First-principles data

Calculations on interstitial Pt (Pt_i) in rocksalt PbSe (in the growth that favours it most, with chemical potentials relative to the elements of -0.03 eV for Pt) with r2SCAN+rVV10 with HSE06 band edges (remark: a lower state may be missing; the defect may not keep this charge in a larger cell; not checked against measurements) yield a formation energy (charge +2, Fermi level at VBM) of 1.61 eV, a formation energy (charge +1, Fermi level at VBM) of 1.41 eV and a formation energy (charge -1, Fermi level at VBM) of 2.59 eV.
Calculations on a neutral As atom on N's site in clean GaN(10-10) (1.32 nm² cell) with RPBE//r2SCAN+rVV10 (remark: r2SCAN+rVV10 missed its lab check) yield a surface segregation energy from the 6th atomic layer, negative if favorable of -3.22 eV, an E_seg (layer 6 → layer 2), negative if favorable of -0.82 eV, a segregation energy from the 6th to the 3rd atomic layer, negative if favorable of -0.53 eV and a segregation energy from layer 6 to layer 4, negative if favorable of -0.10 eV.